First-principles data

| Compound | Space group | Case | Functional | Remark | Result |
|---|---|---|---|---|---|
| ordered Sn₀.₉Si₀.₁ | R3m, No. 160 | - | LDA | - | density of states within about 0.2 eV of the Fermi level 0.069 states/eV per atom |
| Ta₄WC₂N₃ | P3m1, No. 156 | - | PBEsol | - | density of states within about 0.2 eV of the Fermi level 0.272 states/eV per atom; shear modulus (Hill average) 236.0 GPa; Young's modulus (Hill average) 579.6 GPa; elastic constant C11 640.4 GPa; elastic constant C12 228.6 GPa; elastic constant C13 150.0 GPa |
| Mo-Zn compound Mo₂Zn | P3̄m1, No. 164 | using the Mo₂Al cell parameters | HSE03 | - | density of states within about 0.2 eV of the Fermi level 0.266 states/eV per atom; mean Fermi velocity 6.498 10⁵ m/s |
| SrRh2GeP | I4mm | - | optB88-vdW | doubtful: it relaxed to a cell whose proportions differ from the given one's by over 8% | density of states within about 0.2 eV of the Fermi level 0.448 states/eV per atom |
| calcium gold nickel germanide (CaAuNiGe₂) | I4̄m2, No. 119 | - | r²SCAN | - | density of states within about 0.2 eV of the Fermi level 0.524 states/eV per atom |
| V-Ni compound V₄Ni | C2/m, No. 12 | under biaxial strain of -1.5% in the (001) plane | LDA | - | density of states within about 0.2 eV of the Fermi level 1.224 states/eV per atom |
| La-Ir-Pt compound LaIrPt | Imma, No. 74 | using the LaIrNi cell parameters | r2SCAN+rVV10 | - | density of states within about 0.2 eV of the Fermi level 0.579 states/eV per atom |
| ruthenium silicide (RuSi₂) | P4/mmm, No. 123 | - | PBEsol | - | density of states within about 0.2 eV of the Fermi level 0.277 states/eV per atom; mean Fermi velocity 4.331 10⁵ m/s |